DFT results

| Compound | System | Theory | Remark | EA [eV] |
|---|---|---|---|---|
| GeSb₂S₄ | isolated sheet | rev-vdW-DF2 | doubtful | 5.18 |
| WSeTe | isolated sheet, ε_biax = +1% in plane | r2SCAN+rVV10 | doubtful | 4.03 |
| Mo₃Se₅S | isolated sheet | LDA | doubtful | 4.29 |
| PtHfS₂Se₂ | isolated sheet | r²SCAN | - | 5.14 |
| In₄Se₃S | isolated sheet | PBEsol | doubtful | 4.40 |
| Sb | sheet | HSE06 | doubtful: the k-points may have missed a band edge, or a crossing of bands | 3.76 |
| Hf3Zr2S10 | sheet, +1% uniaxial strain along a shortest lattice vector | r²SCAN | - | 5.15 |
| GeS | isolated sheet | rVV10 | - | 3.35 |
| ScSbSeTe₂ | isolated sheet, lattice parameters set to AsSbSeTe₂ values | HSE06 | - | 3.95 |
| GeSe | isolated sheet | LDA | - | 3.54 |
| Sn₃HfS₈ | isolated sheet | r²SCAN | - | 5.77 |
| SnS2 | sheet, -0.8% uniaxial strain along a shortest lattice vector | WC | - | 5.24 |